First-principles data

HfZr2Nb2N5 [R3m, rhombohedral] (under an applied pressure of 16 GPa) was studied in PW91, where its N(E) within ~0.2 eV of EF equals 0.336 states/eV per atom.